DFT-r2SCAN predicts that L21 Co2NbAl has a second-largest principal plasma energy ħω_p as a fraction of the largest of 1, a planar-surface α_s of 49 %, a daylight transmittance at a film thickness of 10 nm of 13 %, a −ε_1/ε_2 at 532 nm of 0.00, a reflectance (532 nm) of 59 % and an absolute reflectance anisotropy between polarizations at 532 nm of 0 points.
DFT-r2SCAN predicts that Tb3Co2Ge7 (Cmmm) has a second-largest principal plasma energy ħω_p as a fraction of the largest of 0.89, a planar-surface α_s of 43 %, a daylight transmittance at a film thickness of 10 nm of 18 %, a −ε_1/ε_2 at 633 nm of 0.00, a reflectance (633 nm) of 54 % and an absolute reflectance anisotropy between polarizations at 633 nm of 8 points.
r²SCAN+D4 predicts that ZrTe5 (Cmcm) (remark: only rough, in a semimetal) has a second-largest principal plasma energy ħω_p as a fraction of the largest of 0.58.
r²SCAN+rVV10 gives Ni8P3 (R-3c) a second-largest principal plasma energy ħω_p as a fraction of the largest of 1, a planar-surface α_s of 41 %, a daylight transmittance at a film thickness of 10 nm of 25 %, a −ε_1/ε_2 at 633 nm of 0.22, a reflectance (633 nm) of 60 % and an absolute reflectance anisotropy between polarizations at 633 nm of 4 points.
DFT-r2SCAN gives parkerite-type Rh3Bi2S2 a second-largest principal plasma energy ħω_p as a fraction of the largest of 0.85, a planar-surface α_s of 48 %, a daylight transmittance at a film thickness of 200 nm of 0.00 %, a −ε_1/ε_2 at 555 nm of 0.00, a reflectance (555 nm) of 51 % and an absolute reflectance anisotropy between polarizations at 555 nm of 10 points.
DFT-r2SCAN predicts that LiY6Ni2 (Immm) has a second-largest principal plasma energy ħω_p as a fraction of the largest of 0.92, a planar-surface α_s of 43 %, a daylight transmittance at a film thickness of 10 nm of 28 %, a −ε_1/ε_2 at 250 nm of 0.442, a reflectance (250 nm) of 40 % and an absolute reflectance anisotropy between polarizations at 250 nm of 4 points.
DFT-r2SCAN gives TaNi2Rh (I4/mmm) a second-largest principal plasma energy ħω_p as a fraction of the largest of 0.96, a planar-surface α_s of 43 %, a daylight transmittance at a film thickness of 10 nm of 12 %, a −ε_1/ε_2 at 633 nm of 0.00, a reflectance (633 nm) of 55 % and an absolute reflectance anisotropy between polarizations at 633 nm of 2 points.
DFT-r2SCAN predicts that Pd8Te (I4/mmm) has a second-largest principal plasma energy ħω_p as a fraction of the largest of 0.91, a planar-surface α_s of 29 %, a daylight transmittance at a film thickness of 10 nm of 24 %, a −ε_1/ε_2 at 800 nm of 0.75, a reflectance (800 nm) of 75 % and an absolute reflectance anisotropy between polarizations at 800 nm of 0 points.
DFT-r2SCAN predicts that CaMgTl (P-62m) has a second-largest principal plasma energy ħω_p as a fraction of the largest of 0.46, a planar-surface α_s of 36 %, a daylight transmittance at a film thickness of 10 nm of 26 %, a −ε_1/ε_2 at 300 nm of 1.0126, a reflectance (300 nm) of 58 % and an absolute reflectance anisotropy between polarizations at 300 nm of 2 points.
r²SCAN+rVV10 gives Li6MgPd12 (R-3) a second-largest principal plasma energy ħω_p as a fraction of the largest of 0.78, a planar-surface α_s of 37 %, a daylight transmittance at a film thickness of 10 nm of 25 %, a −ε_1/ε_2 at 1064 nm of 0.36, a reflectance (1064 nm) of 68 % and an absolute reflectance anisotropy between polarizations at 1064 nm of 5 points.
DFT-r2SCAN predicts that NiV11O18 (P1) has a second-largest principal plasma energy ħω_p as a fraction of the largest of 0.80, a planar-surface α_s of 72 %, a daylight transmittance at a film thickness of 10 nm of 79 %, a −ε_1/ε_2 at 633 nm of 0.00, a reflectance (633 nm) of 13 % and an absolute reflectance anisotropy between polarizations at 633 nm of 5 points.
DFT-r2SCAN gives Nb5Te2 (I4/mmm) a second-largest principal plasma energy ħω_p as a fraction of the largest of 1, a planar-surface α_s of 43 %, a daylight transmittance at a film thickness of 10 nm of 23 %, a −ε_1/ε_2 at 633 nm of 0.04, a reflectance (633 nm) of 55 % and an absolute reflectance anisotropy between polarizations at 633 nm of 14 points.
r²SCAN+rVV10 gives Ho5TeS4 (R-3m) a second-largest principal plasma energy ħω_p as a fraction of the largest of 1 and a planar-surface α_s of 31 %.
DFT-r2SCAN predicts that Ti2Nb3Mo4 (P-3m1) has a second-largest principal plasma energy ħω_p as a fraction of the largest of 1, a planar-surface α_s of 32 %, a −ε_1/ε_2 at 1550 nm of 1.18, a reflectance (1550 nm) of 88 % and an absolute reflectance anisotropy between polarizations at 1550 nm of 2 points.
DFT-r2SCAN gives Zr6P2N (P-62m) a second-largest principal plasma energy ħω_p as a fraction of the largest of 0.51, a planar-surface α_s of 43 %, a daylight transmittance at a film thickness of 10 nm of 20 %, a −ε_1/ε_2 at 633 nm of 0.00, a reflectance (633 nm) of 56 % and an absolute reflectance anisotropy between polarizations at 633 nm of 1 points.
DFT-r2SCAN predicts that CaGaGe (P63/mmc) has a second-largest principal plasma energy ħω_p as a fraction of the largest of 0.63, a planar-surface α_s of 49 %, a daylight transmittance at a film thickness of 200 nm of 0.00 %, a −ε_1/ε_2 at 555 nm of 0.00, a reflectance (555 nm) of 51 % and an absolute reflectance anisotropy between polarizations at 555 nm of 0 points.
DFT-r2SCAN predicts that WC-type NbN (P-6m2) (remark: only rough, in a semimetal) has a second-largest principal plasma energy ħω_p as a fraction of the largest of 1.
DFT-r2SCAN gives Zr6RuO (P-1) a second-largest principal plasma energy ħω_p as a fraction of the largest of 0.81, a planar-surface α_s of 43 %, a daylight transmittance at a film thickness of 10 nm of 19 %, a −ε_1/ε_2 at 633 nm of 0.00, a reflectance (633 nm) of 55 % and an absolute reflectance anisotropy between polarizations at 633 nm of 6 points.
DFT-r2SCAN predicts that Nd3ZnO (Cmcm) has a second-largest principal plasma energy ħω_p as a fraction of the largest of 0.87, a planar-surface α_s of 42 %, a daylight transmittance at a film thickness of 10 nm of 32 %, a −ε_1/ε_2 at 633 nm of 0.40, a reflectance (633 nm) of 61 % and an absolute reflectance anisotropy between polarizations at 633 nm of 8 points.
DFT-r2SCAN predicts that Mo5B3 (I4/mcm) has a second-largest principal plasma energy ħω_p as a fraction of the largest of 0.90, a planar-surface α_s of 33 %, a daylight transmittance at a film thickness of 10 nm of 26 %, a −ε_1/ε_2 at 350 nm of 0.00, a reflectance (350 nm) of 50 % and an absolute reflectance anisotropy between polarizations at 350 nm of 2 points.
DFT-r2SCAN gives Sc3Sb2Se (Immm) a second-largest principal plasma energy ħω_p as a fraction of the largest of 0.98, a planar-surface α_s of 59 %, a daylight transmittance at a film thickness of 10 nm of 35 %, a −ε_1/ε_2 at 633 nm of 0.00, a reflectance (633 nm) of 38 % and an absolute reflectance anisotropy between polarizations at 633 nm of 1 points.
r²SCAN+rVV10 gives ZnSiBi2 (P-4m2) a second-largest principal plasma energy ħω_p as a fraction of the largest of 1, a planar-surface α_s of 58 %, a daylight transmittance at a film thickness of 10 nm of 32 %, a −ε_1/ε_2 at 633 nm of 0.00, a reflectance (633 nm) of 37 % and an absolute reflectance anisotropy between polarizations at 633 nm of 2 points.
DFT-r2SCAN gives Pr2AgSi3 (P6/mmm) a second-largest principal plasma energy ħω_p as a fraction of the largest of 1, a planar-surface α_s of 50 %, a daylight transmittance at a film thickness of 10 nm of 27 %, a −ε_1/ε_2 at 300 nm of 0.149, a reflectance (300 nm) of 48 % and an absolute reflectance anisotropy between polarizations at 300 nm of 14 points.
r²SCAN+rVV10 gives Zr2ZnAl3 (R-3m) a second-largest principal plasma energy ħω_p as a fraction of the largest of 1, a planar-surface α_s of 45 %, a daylight transmittance at a film thickness of 10 nm of 19 %, a −ε_1/ε_2 at 1550 nm of 0.00, a reflectance (1550 nm) of 58 % and an absolute reflectance anisotropy between polarizations at 1550 nm of 5 points.
DFT-r2SCAN gives Y10Sn3Te3 (P-62m) a second-largest principal plasma energy ħω_p as a fraction of the largest of 0.69, a planar-surface α_s of 53 %, a daylight transmittance at a film thickness of 200 nm of 0.00 %, a −ε_1/ε_2 at 555 nm of 0.00, a reflectance (555 nm) of 44 % and an absolute reflectance anisotropy between polarizations at 555 nm of 1 points.
DFT-r2SCAN predicts that Er6MnTe2 (P-62m) has a second-largest principal plasma energy ħω_p as a fraction of the largest of 0.63, a planar-surface α_s of 49 %, a daylight transmittance at a film thickness of 10 nm of 33 %, a −ε_1/ε_2 at 633 nm of 0.01, a reflectance (633 nm) of 49 % and an absolute reflectance anisotropy between polarizations at 633 nm of 1 points.
DFT-r2SCAN predicts that Zr3CdO (Cmcm) has a second-largest principal plasma energy ħω_p as a fraction of the largest of 0.55, a planar-surface α_s of 45 %, a daylight transmittance at a film thickness of 200 nm of 0.00 %, a −ε_1/ε_2 at 555 nm of 0.02, a reflectance (555 nm) of 55 % and an absolute reflectance anisotropy between polarizations at 555 nm of 7 points.
DFT-r2SCAN gives Ba8ZrNb19O36 (P4/mmm) a second-largest principal plasma energy ħω_p as a fraction of the largest of 1, a planar-surface α_s of 64 %, a daylight transmittance at a film thickness of 10 nm of 48 %, a −ε_1/ε_2 at 633 nm of 0.00, a reflectance (633 nm) of 35 % and an absolute reflectance anisotropy between polarizations at 633 nm of 8 points.
r²SCAN+rVV10 gives La4Te3S (Pm-3m) a second-largest principal plasma energy ħω_p as a fraction of the largest of 1, a planar-surface α_s of 50 %, a daylight transmittance at a film thickness of 10 nm of 70 %, a −ε_1/ε_2 at 633 nm of 0.01, a reflectance (633 nm) of 28 % and an absolute reflectance anisotropy between polarizations at 633 nm of 0 points.
DFT-r2SCAN predicts that SrMg2Cu9 (P6_3/mmc) has a second-largest principal plasma energy ħω_p as a fraction of the largest of 0.64, a planar-surface α_s of 23 %, a daylight transmittance at a film thickness of 10 nm of 37 %, a −ε_1/ε_2 at 633 nm of 1.40, a reflectance (633 nm) of 76 % and an absolute reflectance anisotropy between polarizations at 633 nm of 8 points.
DFT-r2SCAN predicts that TiW7 (P4/mmm) has a second-largest principal plasma energy ħω_p as a fraction of the largest of 0.96, a planar-surface α_s of 37 %, a daylight transmittance at a film thickness of 10 nm of 19 %, a −ε_1/ε_2 at 633 nm of 0.08, a reflectance (633 nm) of 59 % and an absolute reflectance anisotropy between polarizations at 633 nm of 1 points.
DFT-r2SCAN predicts that NiSi2 (Fm-3m) has a second-largest principal plasma energy ħω_p as a fraction of the largest of 1, a planar-surface α_s of 47 %, a daylight transmittance at a film thickness of 10 nm of 26.2 %, a −ε_1/ε_2 at 555 nm of 0.00, a reflectance (555 nm) of 45 % and an absolute reflectance anisotropy between polarizations at 555 nm of 0 points.